Computed values

B4 zinc oxide, oxygen divacancy, total spin moment of 0 μB in the +2 charge state and 1 μB in the +1 charge state by HISS + one-dimensional multiphonon theory with HSE06 coupling (remark: one charge is never the lowest (negative U); from an extrapolated curve; near or past the s-wave limit, so it only shows fast capture; such values missed their lab check badly, and real capture can be far faster) → electron capture cross section by direct multiphonon emission at room temperature for the defect in charge state +2 3e-12 cm²
copper dialuminide (I4/mcm), tungsten incorporated on the copper sublattice by r2SCAN meta-GGA (remark: not checked against measurements) → E_f − E_f,min for W sites, Cu-rich limit bounded by zero native defect formation energy 1.12 eV, E_f − E_f,min for W sites, Al-rich limit bounded by zero native defect formation energy 0.00 eV, formation energy relative to the most stable W site, at the midpoint of the chemical potential range 0.45 eV
hydroxylated α-Al2O3(1-102), with 4.1 terminal OH and 4.1 bridging OH per nm², recoil ejection of OH from the surface, COM kick to OH along the outward normal, 1 O-Al bond to slab, group's O at depth 0.75 Å from topmost atom, A_cell = 1.22 nm², T = 0 K by PBEsol on r2SCAN geometries (remark: not checked against measurements) → single-point removal energy of neutral OH with no geometry optimization 6.40 eV
a free-standing (100) film of 8 cation layers cut from brookite (Pbca) TiO2, indexed on a 9.2 × 5.4 × 5.1 Å cell, bare by r2SCAN+rVV10 (remark: not checked against measurements) → mean effective coordination number CN_eff for cation plane 1 from the top surface and its counterpart from the bottom surface 4.3, mean effective coordination number CN_eff for cation plane 2 from the top surface and its counterpart from the bottom surface 5.9, mean effective coordination number CN_eff for cation plane 3 from the top surface and its counterpart from the bottom surface 5.8, mean effective coordination number CN_eff for cation plane 4 from the top surface and its counterpart from the bottom surface 5.8
amorphous HfO2 with 6.7 OH per nm², (cyclopentadienyl)tris(dimethylamido)hafnium adsorbed on a full inhibitor layer of hexanethiol (bound by HexSH + OH* → C6H13S* + H2O; 4.2 per nm²), less one molecule per cell,, 1.19 nm² cell, gas at 10 Pa by transition-state theory on r2SCAN+rVV10 (remark: not checked against measurements; one patch of a glass that a learned potential made; the reference layer relaxed to a lower form; with estimated vibrations) → base-10 logarithm of the equilibrium fractional coverage of the intact adsorbate at 250 °C, without reactions -7.4
initially bare Mo(110), after adsorbing 14.3 F per nm², removal of one surface atom as MoF4(g), 0.84 nm² cell by r2SCAN+rVV10 (remark: not checked against measurements; an upper bound) → removal energy at the easiest site found, with any ligands taken from the surface 6.50 eV
reaction MoH2Cp2* + H* → MoH2(Cp)* + CpH* on Si-terminated tetragonal MoSi2(112) by harmonic transition-state theory on optB88-vdW//rev-vdW-DF2 (remark: the same calculation in rev-vdW-DF2 missed its lab check on barriers; the path may rise further; only an estimate, as no saddle converged; further bonds break past the saddle) → base-10 logarithm of the per-site forward rate constant in s⁻¹ at 200 °C and unit coverages -3.9, base-10 logarithm of the per-site forward rate constant in s⁻¹ at 300 °C and unit coverages -0.8, base-10 logarithm of the per-site forward rate constant in s⁻¹ at 400 °C and unit coverages 1.4, 300 °C reverse rate constant per site at unit coverages, log10(k/s⁻¹) -12.2
reaction TiCpCl2* → TiCpCl* + Cl* on Si-terminated C54-TiSi2(111) by rev-vdW-DF2 (remark: this method puts whole depositions too far uphill) → reaction energy at infinite separation of the adsorbed species -0.07 eV
A-lanthanum oxide, complex formed by aluminum incorporated on the lanthanum sublattice and a vacant oxygen site, energetically preferred configuration in each charge state by DD-r2SCAN (remark: its two charges lie on unlike sites or axes; not checked against measurements) → (+/0) level relative to the valence band maximum 4.99 eV, pressure coefficient of the (+1/0) transition level relative to the valence band maximum 6 meV/GPa, pressure coefficient of the depth of the (+1/0) charge transition level below the conduction band edge -3 meV/GPa
In-Ga-Zn oxide (amorphous, 1:1:2 metal atomic ratio), H atom (of a hydroxyl; nearest O at 0.984 and 1.81 Å; its O has Zn at 1.93 Å (which has 4 O), Zn at 2.05 Å (5 O), Zn at 2.06 Å (4 O)) at interstitial H (charge +1; as a hydroxyl; nearest metals Zn at 2.3 Å, Zn at 2.6 Å, Zn at 2.6 Å, In at 2.7 Å and In at 2.8 Å) by LAK on r2SCAN geometries (remark: such values missed their lab check, which had only other elements; a learned potential made the glass) → ²H quadrupole coupling constant C_Q 0.232 MHz, electric field gradient asymmetry parameter 0.02
4H-silicon carbide, complex formed by antisite carbon on the silicon sublattice and an interstitial oxygen atom, 4H polytype, charge 0, C1 symmetry, atom: the defect's O, with 1 C and 2 Si as neighbours by r2SCAN meta-GGA → largest wavenumber from the one-atom partial Hessian (rest of the lattice frozen) 1017 cm⁻¹, single-atom vibrational frequency along the axis of intermediate stiffness with all other atoms frozen 480 cm⁻¹, lowest principal Einstein frequency of the atom with the rest of the lattice held fixed 307 cm⁻¹
(010)-oriented NiSi with a bare surface (Pnma axes, b shorter than a and c), etch step HBr(g) → Br (on 2 Ni and 1 Si) + H (on 1 Si) (HBr breaking its H-Br bond), simulation cell with a 1.13 nm² cross-section parallel to the surface by r2SCAN+rVV10 (remark: not checked against measurements; the surface is metastable, as it has a lower form) → adsorption energy of the reactant in the initial state, negative when bound -0.34 eV, energy of reaction, separated reactants to product -1.97 eV
gas-phase reaction BaH2 → BaH + H by a collision-limit estimate on PBE0-D3(BJ) (remark: not checked against measurements) → upper limit of log10 k∞ (k∞ in s⁻¹) at 200 °C -10.0, upper limit of log10 k∞ (k∞ in s⁻¹) at 300 °C -5.6, upper limit of log10 k∞ (k∞ in s⁻¹) at 400 °C -2.5
gaseous PMe2(NHMe), name: dimethyl(methylamino)phosphine by r2SCAN-D4//ωB97X-D3(BJ) (remark: not checked against measurements) → vertical ionization energy 8.26 eV, adiabatic ionization energy 7.04 eV
amorphous Ga2O3, O vacancy holding one H (charge +1) by r2SCAN meta-GGA (remark: not checked against measurements; a learned potential made the glass; without the cell's charged background, about 0.2 eV higher per unit of positive charge; with the core hole its sign may differ; some sites include a lasting rearrangement of the glass) → initial-state ΔEB(O 1s) (mean for the defect's O neighbors within 4 Å, referenced to the same atoms in the defect-free cell, averaged over 12 sites) 0.14 eV, O 1s core-level shift ΔEB in the initial-state approximation, averaged over all O within 4 Å of the defect and referenced to those atoms without the defect (lowest value among 12 sites) -0.06 eV, initial-state chemical shift of the O 1s binding energy (average for neighbouring O atoms up to 4 Å from the defect, relative to their own defect-free values, upper end of the range over 12 sites) 0.29 eV
aluminum and fluorine co-doped monoclinic HfO2 (P21/c) with cation-site and anion-site dopant fractions of 6.25% and 3.12% respectively, σ = 0, single SQS configuration, Hf30Al2O62F2 by HSE06 hybrid DFT (remark: not checked against measurements) → direction-averaged optical permittivity 4.15
reaction cyclo[CH2CHCHCHCHCH]* → C6H6* + H* on Si-terminated tetragonal WSi2(112) by harmonic transition-state theory on r2SCAN+rVV10//rev-vdW-DF2 (remark: the same calculation in rev-vdW-DF2 missed its lab check on barriers) → log10 of the forward rate constant in s⁻¹ at 200 °C 6.7, log10 of the forward rate constant in s⁻¹ at 300 °C 8.1, log10 of the forward rate constant in s⁻¹ at 400 °C 9.1, 300 °C reverse rate constant per site at unit coverages, log10(k/s⁻¹) 3.9
Al3Sc (L12, Cu3Au structure type), Σ5 (310)[001] symmetric tilt GB, Cl on Sc site, solute coverage of one atom per 1.06 nm² by r2SCAN meta-GGA (remark: not checked against measurements) → change in Griffith work of interfacial separation per solute atom (Rice-Wang, negative if embrittling), solute kept at the site where cleavage finds it -2.72 eV, change in work of separation per area, solute retained at the site exposed by cleavage -0.41 J/m^2, solute segregation energy to the free surface of Al3Sc, substitutional bulk reference, no migration to another surface site after cleavage (negative favours segregation) -4.68 eV
fluorite-type PtGa2 (Fm-3m) by HSE06 hybrid DFT (remark: not checked against measurements) → ρ₀ × λ, isotropic constant electron mean free path 8.11 ×10⁻¹⁶ Ω m²
CaAu (Cmcm), structure optimized with r2SCAN, axes chosen so that b > c > a by r2SCAN meta-GGA → ρλ along the a axis at constant λ 19.4 ×10⁻¹⁶ Ω m², resistivity–mean free path product for transport along b, constant-λ approximation 15.8 ×10⁻¹⁶ Ω m², product of bulk resistivity and electron mean free path for current along c, with constant mean free path 10.0 ×10⁻¹⁶ Ω m², ρ×λ figure of merit (constant mean free path, from the isotropic average of the conductivity tensor) 14.0 ×10⁻¹⁶ Ω m²
pair of neutral He and Cr atoms in vacuum, lowest unrestricted SCF solution located by scalar-relativistic MP2 (remark: unlike r2SCAN's) → net number of unpaired spins at a separation of 0.4 Å 0.00, net number of unpaired spins at a separation of 0.7 Å 0.00, net number of unpaired spins at a separation of 1.2 Å 6
gaseous MoMeF2, name: difluoro(methyl)molybdenum by ωB97X-D3(BJ) → Mo-C internuclear distance 2.094 Å, Mo(center)–F(ligand) distance 1.867 Å, angle between the Mo–C and Mo–F bonds 116 degrees, F–Mo–F angle 127 degrees
gaseous MoO2Cl2(OH2)⁺, doublet, cation of: aquadichlorodioxomolybdenum by ωB97X-D3(BJ) → minimum center–ligand bond length r(Mo–O) 1.644 Å, maximum Mo–O distance (central atom to ligand) 2.139 Å, minimum center–ligand bond length r(Mo–Cl) 2.340 Å, maximum Mo–Cl distance (central atom to ligand) 2.428 Å, Cl–Mo–Cl angle 65 degrees, smallest Cl–Mo–O valence angle 82 degrees
SiBr4 adsorbed on TiN(111), with a full layer of NH in the places of the next N, coverage 1.08 per nm², intact by r2SCAN+rVV10 (remark: an idealized termination) → net atoms-in-molecules (Bader) charge on the adsorbate -0.08 e, ΔWF on adsorption 0.40 eV